* Rh(110)/P21/c-HfO2(001)/Rh(110) heterostructure in short circuit, 8 cation planes thick, clamped to the polar phase's lattice, twofold axis a along the polar phase's long axis, fcc Rh strained to fit the film, abrupt single-domain model: LDA on r²SCAN+rVV10 geometries (remark: not checked against measurements) E − E_polar for the same capacitor stack -38 meV per formula unit, two-interface and field contribution to the energy versus the polar capacitor 0.07 J/m^2
* a shorted capacitor of tetragonal (P42/nmc) HfO2 (100) between O-ended RuO2(100) electrodes, 8 cation planes thick, clamped to the polar phase's lattice, pseudocubic indices, fourfold axis in the plane along the polar phase's long axis, rutile RuO2 strained to fit the film, abrupt single-domain model: RPBE on r²SCAN+rVV10 geometries (remark: not checked against measurements; the film's middle turned polar; an electrode reconstructed; an energy is sensitive to spin; an electrode reconstructed in the reference capacitor) E − E_polar for the same capacitor stack -39 meV per formula unit